Calculated properties

[r²SCAN] RbScO2 [R-3m, no. 166], evaluated at temperature T = 600 K: κ_lat (a axis) = 4.6 W/(m K), κ_L along b = 4.6 W/(m K), c-axis phonon thermal conductivity k_ph = 2.9 W/(m K)
[r2SCAN+U] NiGaF6 [R-3], at 600 K: lattice thermal conductivity = 5.3 W/(m K), phonon thermal conductivity of the isotopically pure crystal = 5.3 W/(m K), κ_L at 100 nm grain size = 4.5 W/(m K), lattice component of thermal diffusivity = 1.5 mm²/s, heat capacity at constant volume (C_v) = 3.45 MJ/(m³ K), heat-capacity-weighted anharmonic linewidth (% of frequency) = 5.0
[r2SCAN+rVV10] SrMg2Bi2 [P-3m1, no. 164], evaluated at temperature T = 300 K: lattice thermal conductivity = 5.7 W/(m K), phonon thermal conductivity of the isotopically pure crystal = 5.7 W/(m K), κ_L at 100 nm grain size = 3.6 W/(m K), lattice component of thermal diffusivity = 4.5 mm²/s, heat capacity at constant volume (C_v) = 1.26 MJ/(m³ K), heat-capacity-weighted anharmonic linewidth (% of frequency) = 0.89
[r²SCAN] HgP2 [Pna21], at 300 K: lattice thermal conductivity = 1.9 W/(m K), phonon thermal conductivity of the isotopically pure crystal = 1.9 W/(m K), κ_L at 100 nm grain size = 1.1 W/(m K), lattice component of thermal diffusivity = 1.2 mm²/s, heat capacity at constant volume (C_v) = 1.59 MJ/(m³ K), heat-capacity-weighted anharmonic linewidth (% of frequency) = 2.2
[r2SCAN+rVV10] ordered Mg0.5Cd0.5Se [Cm, no. 8], evaluated at temperature T = 300 K: lattice thermal conductivity = 5.0 W/(m K), phonon thermal conductivity of the isotopically pure crystal = 5.1 W/(m K), κ_L at 100 nm grain size = 2.6 W/(m K), lattice component of thermal diffusivity = 3.5 mm²/s, heat capacity at constant volume (C_v) = 1.43 MJ/(m³ K), heat-capacity-weighted anharmonic linewidth (% of frequency) = 1.3
[r2SCAN+U] NiU3O10 [P-1, no. 2], evaluated at temperature T = 600 K: κ_lat (a axis) = 2.6 W/(m K), κ_L along b = 2.8 W/(m K), c-axis phonon thermal conductivity k_ph = 2.3 W/(m K)
[r²SCAN] Mg7SiN6 [Ibam, no. 72], evaluated at temperature T = 300 K: lattice thermal conductivity = 8.4 W/(m K), phonon thermal conductivity of the isotopically pure crystal = 8.5 W/(m K), κ_L at 100 nm grain size = 5.5 W/(m K), lattice component of thermal diffusivity = 3.2 mm²/s, heat capacity at constant volume (C_v) = 2.64 MJ/(m³ K), heat-capacity-weighted anharmonic linewidth (% of frequency) = 1.9
[r²SCAN] ScGeTaO6 [P4_2nm, no. 102], evaluated at temperature T = 600 K: lattice thermal conductivity = 5.2 W/(m K), phonon thermal conductivity of the isotopically pure crystal = 5.2 W/(m K), κ_L at 100 nm grain size = 4.0 W/(m K), lattice component of thermal diffusivity = 1.5 mm²/s, heat capacity at constant volume (C_v) = 3.46 MJ/(m³ K), heat-capacity-weighted anharmonic linewidth (% of frequency) = 4.0
[r2SCAN+U] Fe3B7O14 [Cc], at 300 K: lattice thermal conductivity = 12 W/(m K), phonon thermal conductivity of the isotopically pure crystal = 12 W/(m K), κ_L at 100 nm grain size = 5.7 W/(m K), lattice component of thermal diffusivity = 4.8 mm²/s, heat capacity at constant volume (C_v) = 2.41 MJ/(m³ K), heat-capacity-weighted anharmonic linewidth (% of frequency) = 0.78
[r2SCAN+U] Mg2Mo3O8 [P63mc], at 300 K: lattice thermal conductivity = 19 W/(m K), phonon thermal conductivity of the isotopically pure crystal = 20 W/(m K), κ_L at 100 nm grain size = 9.7 W/(m K), lattice component of thermal diffusivity = 7.1 mm²/s, heat capacity at constant volume (C_v) = 2.70 MJ/(m³ K), heat-capacity-weighted anharmonic linewidth (% of frequency) = 0.81
[r²SCAN] Ca3Y2Si3O12 [Ia-3d, no. 230], evaluated at temperature T = 600 K: lattice thermal conductivity = 1.9 W/(m K), phonon thermal conductivity of the isotopically pure crystal = 1.9 W/(m K), κ_L at 100 nm grain size = 1.8 W/(m K), lattice component of thermal diffusivity = 0.62 mm²/s, heat capacity at constant volume (C_v) = 3.02 MJ/(m³ K), heat-capacity-weighted anharmonic linewidth (% of frequency) = 3.9
[r²SCAN] gold(III) oxide (Au2O3) [Fdd2, no. 43], evaluated at temperature T = 600 K: lattice thermal conductivity = 15 W/(m K), phonon thermal conductivity of the isotopically pure crystal = 16 W/(m K), κ_L at 100 nm grain size = 8.7 W/(m K), lattice component of thermal diffusivity = 5.3 mm²/s, heat capacity at constant volume (C_v) = 2.90 MJ/(m³ K), heat-capacity-weighted anharmonic linewidth (% of frequency) = 1.6
[r2SCAN+U] ZnFeP2O7 [P-1, no. 2], evaluated at temperature T = 300 K: lattice thermal conductivity = 2.5 W/(m K), phonon thermal conductivity of the isotopically pure crystal = 2.5 W/(m K), κ_L at 100 nm grain size = 2.1 W/(m K), lattice component of thermal diffusivity = 0.99 mm²/s, heat capacity at constant volume (C_v) = 2.48 MJ/(m³ K), heat-capacity-weighted anharmonic linewidth (% of frequency) = 3.1
[r²SCAN] AgCrTiS4 [I2_12_12_1, no. 24], evaluated at temperature T = 300 K: lattice thermal conductivity = 2.3 W/(m K), phonon thermal conductivity of the isotopically pure crystal = 2.3 W/(m K), κ_L at 100 nm grain size = 1.7 W/(m K), lattice component of thermal diffusivity = 1.2 mm²/s, heat capacity at constant volume (C_v) = 1.94 MJ/(m³ K), heat-capacity-weighted anharmonic linewidth (% of frequency) = 3.8
[r2SCAN+rVV10] Al2Se2S [Imm2, no. 44], evaluated at temperature T = 300 K: lattice thermal conductivity = 13 W/(m K), phonon thermal conductivity of the isotopically pure crystal = 14 W/(m K), κ_L at 100 nm grain size = 7.3 W/(m K), lattice component of thermal diffusivity = 8.5 mm²/s, heat capacity at constant volume (C_v) = 1.53 MJ/(m³ K), heat-capacity-weighted anharmonic linewidth (% of frequency) = 0.77
[r2SCAN+rVV10] ordered InAs0.25P0.75 [Amm2, no. 38], evaluated at temperature T = 600 K: lattice thermal conductivity = 13 W/(m K), phonon thermal conductivity of the isotopically pure crystal = 13 W/(m K), κ_L at 100 nm grain size = 5.2 W/(m K), lattice component of thermal diffusivity = 8.6 mm²/s, heat capacity at constant volume (C_v) = 1.55 MJ/(m³ K), heat-capacity-weighted anharmonic linewidth (% of frequency) = 1.5